[HSEsol] Lu2Ba3H2O5 (No. 129): computed minimum direct energy gap = 4.62 eV, calculated density = 6.94 g cm⁻³, decomposition energy (negative if stable) = 8 meV per atom